{"compound": "Ta2NbC3", "space_group": "P-3m1, trigonal", "method": "PW91", "DOS near EF (about ±0.4 eV) [states/eV per atom]": 0.326}